[r2SCAN+U+rVV10] LiMoBr6 (space group C2/m): electrons per atom (filled shells, Mo 4d) = 4.6, electrons per atom (filled shells, Br 4p) = 5.3, band centre from the valence band top (filled shells, Br 4p) = -1.75 eV
[r2SCAN] SrGa2Ge2 (space group P-3m1): electrons per atom (filled shells, Ge 4p) = 3.3, band centre from the Fermi level (filled shells, Ge 4p) = -2.78 eV
[r2SCAN+rVV10] Rb3Sc3PaTe8 (space group R-3m): electrons per atom (filled shells, Rb 4p) = 6.0, band centre from the valence band top (filled shells, Rb 4p) = -12.14 eV, electrons per atom (filled shells, Sc 3d) = 1.6, electrons per atom (filled shells, Pa 6d) = 2.5, electrons per atom (filled shells, Pa 5f) = 1.8, band centre from the valence band top (filled shells, Pa 5f) = -0.70 eV
[r2SCAN+rVV10] Tl3PaPu2Te6 (space group C2/m): electrons per atom (filled shells, Pu 6d) = 1.9, electrons per atom (filled shells, Pu 5f) = 5.5, band centre from the Fermi level (filled shells, Pu 5f) = -0.91 eV, electrons per atom (filled shells, Te 5s) = 1.6, band centre from the Fermi level (filled shells, Te 5s) = -11.44 eV, electrons per atom (filled shells, Te 5p) = 4.3
[r2SCAN] Co2TiIn (space group P4/mmm): electrons per atom (filled shells, In 5p) = 2.6, band centre from the Fermi level (filled shells, In 5p) = -3.58 eV
[r2SCAN] La3MgZn4 (space group R-3m): electrons per atom (filled shells, La 5d) = 3.0, band centre from the Fermi level (filled shells, La 5d) = -1.71 eV, electrons per atom (filled shells, La 4f) = 0.2, band centre from the Fermi level (filled shells, La 4f) = -1.04 eV, electrons per atom (filled shells, Zn 3d) = 9.9, band centre from the Fermi level (filled shells, Zn 3d) = -7.28 eV
[r2SCAN] CaIrF5 (space group C2/c): electrons per atom (filled shells, Ir 5d) = 6.9, band centre from the valence band top (filled shells, Ir 5d) = -2.12 eV, electrons per atom (filled shells, F 2p) = 5.7, band centre from the valence band top (filled shells, F 2p) = -5.35 eV
[r2SCAN] HfAgAu6 (space group C2/m): electrons per atom (filled shells, Hf 5d) = 3.1, band centre from the Fermi level (filled shells, Hf 5d) = -3.45 eV, electrons per atom (filled shells, Ag 4d) = 9.9, band centre from the Fermi level (filled shells, Ag 4d) = -4.50 eV, electrons per atom (filled shells, Au 5d) = 9.7, band centre from the Fermi level (filled shells, Au 5d) = -4.76 eV